polar orthorhombic (Pca21) HfO2 with La on 6.25% of the cation sites and Ta on 6.25% of the cation sites (clamped to the polar phase's (001) plane at +2% biaxial strain, in its own lowest orientation, one quasi-random Hf28La2Ta2O64 cell) was studied in r2SCAN+rVV10, where its La effective coordination number equals 6.8, its average bond distance of La to its bonded neighbors equals 2.384 Å, its Hf effective coordination number equals 6.5, its average bond distance of Hf to its bonded neighbors equals 2.139 Å, its Ta effective coordination number equals 6.1 and its average bond distance of Ta to its bonded neighbors equals 2.039 Å.